First-principles data

LiAl<sub>3</sub>B<sub>8</sub> (#191) / r²SCAN / magnetic moment: 0.00 μ_B/atom